DFT results

O vacancy near the SiO2/Si0.75Ge0.25(001) interface, Si0.75Ge0.25 coherently strained to Si, at a depth of 0.4 Å in amorphous SiO2 from interface 1, 2-fold coordinated by Si; r²SCAN (remark: one site in one model; the same calculation in HSE06 missed its lab check); effective correlation energy U for defect charge q = +1 -2.60 eV
Ga replacing Al near the interface between an Al2O3 overlayer and Al0.25Ga0.75N(0001), a-Al2O3/Al0.25Ga0.75N(0001) Ga-face, interface 1, 1.7 Å into the a-Al2O3, site bonded to 5 O; TASK (remark: one site in one model; the same calculation in HSE06 missed its lab check); effective correlation energy U for defect charge q = -1 -1.24 eV
near-interfacial Si-site C in the Al2O3/4H-SiC(0001) system, Si face ((0001)) of 4H-SiC in contact with Al2O3, interface 1, 1.0 Å in on the 4H-SiC side, 3 C + 1 O neighbours bonded; HSE (remark: one site in one model; includes a wider rearrangement of the stack; this method missed its lab check); effective correlation energy U for defect charge q = +1 -0.44 eV; effective correlation energy U for defect charge q = 0 3.94 eV
an As vacancy near the interface of Al2O3 on As-terminated In0.5Ga0.5As(001), 6.8 Å into the In0.5Ga0.5As from interface 1, the upper As-terminated (001) face of In0.5Ga0.5As against Al2O3, at a site bonded to 2 Ga + 2 In; HSE (remark: one site in one model; the defect moves or rebonds away from this site; includes a wider rearrangement of the stack; not converged with the cell's size; this method missed its lab check); effective correlation energy U for defect charge q = -2 -0.37 eV
a Ge vacancy near the interface of SiO2 on Si0.5Ge0.5(001) strained to Si, 9.0 Å into the Si0.5Ge0.5 from interface 2, at a site bonded to 2 Ge + 2 Si; HISS (remark: one site in one model; a nearby site is lower; a lower state of another sort isn't counted; not converged with the cell's size; the same calculation in HSE06 missed its lab check); effective correlation energy U for defect charge q = 0 0.43 eV; effective correlation energy U for defect charge q = -1 0.30 eV
oxygen interstitial near the heterointerface of an amorphous ZrO2 film on amorphous Al2O3, in amorphous Al2O3, 1.5 Å from interface 1, coordinated by 1 Al and 3 Zr in charge state +2 and by 3 Al and 1 Zr in charge state -2; TASK (remark: one site in one model; the defect moves or rebonds away from this site; its depth differs with its charge; the same calculation in HSE06 missed its lab check); effective correlation energy U for defect charge q = +1 -1.37 eV
N on O's site near the interface of SiO2 on Si(001), 0.5 Å into the amorphous SiO2 from interface 2, at a site bonded to 2 Si; TASK (remark: one site in one model; includes a wider rearrangement of the stack; the same calculation in HSE06 missed its lab check); effective correlation energy U for defect charge q = 0 1.69 eV
a Ga vacancy near the interface of pseudomorphic Al0.25Ga0.75N on GaN(0001), 1.6 Å into the GaN from interface 2, the N face, (000-1), of GaN against Al0.25Ga0.75N, at a site bonded to 4 N; HSE (remark: one site in one model; a broken-symmetry spin state; this method missed its lab check); effective correlation energy U for defect charge q = 0 0.62 eV
nitrogen incorporated in place of oxygen in an amorphous oxide of In, Ga and Zn in the atomic ratio 3:1:2, originally fourfold-coordinated O site, 1.93 Å to Zn, 2.17 Å to In, 2.22 Å to Zn, 2.26 Å to In; HISS (remark: a learned potential made the glass; not checked against measurements, and a related check on crystals missed; a single hole may be bound too weakly; one site in one model; includes a lasting rearrangement of the glass); U_eff 0.42 eV
interstitial O near the interface of amorphous SiO2 on amorphous InGaZnO4, 1.2 Å into the amorphous InGaZnO4 from interface 1, bonded to 1 In + 1 O at charge +2, bonded to 2 Ga + 1 In at charge -2; HISS (remark: one site in one model; includes a wider rearrangement of the stack; the defect moves or rebonds away from this site; not converged with the cell's size; the same calculation in HSE06 missed its lab check); effective correlation energy U for defect charge q = +1 0.10 eV
Ga vacancy near the interface of coherently strained Al0.5Ga0.5N on GaN(0001), 3.5 Å deep in Al0.5Ga0.5N, from interface 2 (N-polar (000-1) GaN against Al0.5Ga0.5N), 4-fold N coordinated; HSE (remark: one site in one model; the defect moves or rebonds away from this site; a broken-symmetry spin state; this method missed its lab check); effective correlation energy U for defect charge q = +2 -0.65 eV; effective correlation energy U for defect charge q = +1 0.32 eV
hydrogen interstitial near the heterointerface of an amorphous La2O3 film on amorphous SiO2, host a-La2O3, depth from interface 1: 4.0 Å, bonded neighbors: 1 O at q = +2, 2 La at q = -1; TASK (remark: one site in one model; the H stays a proton, with its electrons on the stack's own atoms; not converged with the cell's size; a charge may be bound only by the small cell; its depth differs with its charge; the same calculation in HSE06 missed its lab check); effective correlation energy U for defect charge q = +1 3.85 eV
oxygen interstitial near the heterointerface of an amorphous HfO2 film on amorphous InGaZn4O7, distance to interface 2 = 1.0 Å, in a-InGaZn4O7, CN(O) = 2 at q = +2, CN(Hf) = 2 and CN(Zn) = 1 at q = -2; HISS (remark: one site in one model; includes a wider rearrangement of the stack; the defect moves or rebonds away from this site; not converged with the cell's size; its depth differs with its charge; the same calculation in HSE06 missed its lab check); effective correlation energy U for defect charge q = -1 -1.36 eV
C interstitial near the nitrided SiO2/4H-SiC interface on the polar faces, 0.6 Å into the amorphous SiO2 from interface 2, the C face, (000-1), of 4H-SiC against nitrided SiO2, bonded to 2 C at charge +2, bonded to 1 C + 3 Si at charge -2; HSE (remark: one site in one model; includes a wider rearrangement of the stack; its rebonding leaves an atom further out short of a bond; the defect moves or rebonds away from this site; not converged with the cell's size; its depth differs with its charge; this method missed its lab check); effective correlation energy U for defect charge q = +1 2.78 eV; effective correlation energy U for defect charge q = 0 2.58 eV; effective correlation energy U for defect charge q = -1 0.50 eV
P vacancy near the Al2O3/InP(001) (In-terminated) interface, InP side of interface 1 (upper cation-terminated (001) face, against Al2O3), 2.0 Å deep, coordinated by 4 In; TASK (remark: one site in one model; includes a wider rearrangement of the stack; a charge may be bound only by the small cell; the same calculation in HSE06 missed its lab check); effective correlation energy U for defect charge q = +1 1.62 eV
an interstitial O2 molecule in amorphous In-Ga oxide (In:Ga = 1:5), at a site beside a void where it rests at charge 0 as a triplet O2 molecule, with O bonded to In at 2.55 Å, and O bonded to no metal; r²SCAN (remark: a learned potential made the glass; not checked against measurements, and a related check on crystals missed; one site in one model; includes a lasting rearrangement of the glass); U_eff 0.50 eV
an O vacancy near the interface of SiO2 on GaN(1-100), 0.7 Å into the amorphous SiO2 from interface 1, at a site bonded to 1 Ga + 1 Si; HSE (remark: one site in one model; this method missed its lab check); effective correlation energy U for defect charge q = +1 0.88 eV
H interstitial near SiO2 on both polar faces of Al0.25Ga0.75N, 1.5 Å inside a-SiO2, from interface 1, the metal face (0001) of Al0.25Ga0.75N against SiO2, bonded to 1 O in the +1 charge state and to 1 Ga in the -1 state; r²SCAN (remark: one site in one model; the H stays a proton, with its electrons on the stack's own atoms; the same calculation in HSE06 missed its lab check); effective correlation energy U for defect charge q = 0 -1.77 eV
interstitial H near the HfO2/GaN(0001) interface, N-face (000-1) GaN/amorphous HfO2 interface 2, 4.6 Å on the a-HfO2 side, bonded to 1 O in charge state +1, to 3 Hf in charge state -1; r²SCAN (remark: one site in one model; the H stays a proton, with its electrons on the stack's own atoms; the same calculation in HSE06 missed its lab check); effective correlation energy U for defect charge q = 0 -2.41 eV
Ga on Si's site near the interface of Si3N4 on the polar faces of Al0.25Ga0.75N, 1.7 Å into the amorphous Si3N4 from interface 1, the metal face, (0001), of Al0.25Ga0.75N against Si3N4, at a site bonded to 4 N; HSE (remark: one site in one model; involves a charge at which the stack's own anions bond to each other; this method missed its lab check); effective correlation energy U for defect charge q = 0 0.31 eV
oxygen interstitial near the heterointerface of an amorphous Al2O3 film on amorphous In3GaZn2O8, 2.7 Å into the amorphous In3GaZn2O8 from interface 1, bonded to 1 In + 1 O + 1 Zn at charge +1, bonded to 2 Ga + 1 In at charge -2; r²SCAN (remark: one site in one model; the defect moves or rebonds away from this site; not converged with the cell's size; the same calculation in HSE06 missed its lab check); effective correlation energy U for defect charge q = -1 -0.75 eV
interstitial Ga near the interface of amorphous Al2O3 on amorphous InGaZn4O7, 4.6 Å into the amorphous Al2O3 from interface 2, bonded to 4 O at charge +3, bonded to 1 O at charge +1; TASK (remark: one site in one model; includes a wider rearrangement of the stack; the defect moves or rebonds away from this site; not converged with the cell's size; its depth differs with its charge; the same calculation in HSE06 missed its lab check); effective correlation energy U for defect charge q = +2 -2.11 eV
an interstitial O2 molecule in amorphous In-Ga-Zn oxide (In:Ga:Zn = 1:1:2), at a site beside a void where it rests at charge 0 as a triplet O2 molecule, with O bonded to Zn at 2.38 Å, Zn at 2.41 Å, and O bonded to no metal; HSE06 (relaxed in HSE06) (remark: a learned potential made the glass; not checked against measurements, and a related check on crystals missed; one site in one model); U_eff -0.12 eV
arsenic vacancy (V_As) close to the interface of indium-terminated InAs(001) with Al2O3, InAs side of interface 1 (upper cation-terminated (001) face, against Al2O3), 5.1 Å deep, coordinated by 4 In; HISS (remark: one site in one model; the defect moves or rebonds away from this site; the same calculation in HSE06 missed its lab check); effective correlation energy U for defect charge q = -2 -0.22 eV
near-interfacial oxygen vacancy in the GeO2/Ge(110) system, at a depth of 4.4 Å in amorphous GeO2 from interface 1, 2-fold coordinated by Ge; r²SCAN (remark: one site in one model; the same calculation in HSE06 missed its lab check); effective correlation energy U for defect charge q = +1 -1.18 eV
H interstitial near the amorphous Al2O3/bixbyite In2O3(001) interface, interface 1, 7.3 Å deep in bixbyite In2O3, binds 1 O when in charge state +1 and 2 In when in charge state -1; HISS (remark: one site in one model; its depth differs with its charge; the same calculation in HSE06 missed its lab check); effective correlation energy U for defect charge q = 0 -3.17 eV
O vacancy near the interface of HfO2/SiO2 on Si(001) (model 2), 0.6 Å into the a-SiO2 layer from interface 3, its second interface with HfO2, bonded to 1 Hf and 1 Si; HISS (remark: one site in one model; a nearby site is lower; a lower state of another sort isn't counted; the same calculation in HSE06 missed its lab check); effective correlation energy U for defect charge q = +1 0.10 eV
a Si vacancy near the interface of Si3N4 on Si(001), 9.3 Å into the Si from interface 1, at a site bonded to 4 Si; r²SCAN (remark: one site in one model; the defect moves or rebonds away from this site; the carrier is trapped on other atoms nearby; the same calculation in HSE06 missed its lab check); effective correlation energy U for defect charge q = -2 0.55 eV
interstitial Si near the interface of SiO2 on Si3N4, 6.6 Å into the amorphous Si3N4 from interface 2, bonded to 4 N at charge +4, bonded to 1 H + 2 N + 1 Si at charge -2; HISS (remark: one site in one model; includes a wider rearrangement of the stack; its rebonding leaves an atom further out short of a bond; the defect moves or rebonds away from this site; not converged with the cell's size; its depth differs with its charge; the same calculation in HSE06 missed its lab check); effective correlation energy U for defect charge q = 0 1.77 eV
an interstitial O2 molecule in amorphous In-Zn oxide (In:Zn = 1:1), at a site beside a void where it rests at charge 0 as a triplet O2 molecule, with O bonded to no metal, and O bonded to In at 2.41 Å, In at 2.62 Å; r²SCAN (remark: a learned potential made the glass; not checked against measurements, and a related check on crystals missed; one site in one model; in a larger cell the conduction band may take its electrons); U_eff 0.71 eV
single Ge vacancy in the near-interface region of Al2O3 on (001)-oriented Ge, 0.6 Å into the Ge from interface 1, the upper (001) face of Ge against Al2O3, at a site bonded to 2 Ge + 2 O; r²SCAN (remark: one site in one model; the defect moves or rebonds away from this site; includes a wider rearrangement of the stack; its rebonding leaves an atom further out short of a bond; not converged with the cell's size; the same calculation in HSE06 missed its lab check); effective correlation energy U for defect charge q = -3 -0.45 eV
single Si vacancy in the near-interface region of Al2O3 on (001)-oriented Si, 3.0 Å into the Si from interface 2, the lower (001) face of Si against Al2O3, at a site bonded to 4 Si; HSE (remark: one site in one model; includes a wider rearrangement of the stack; not converged with the cell's size; an unsure charge correction; this method missed its lab check); effective correlation energy U for defect charge q = -3 -0.32 eV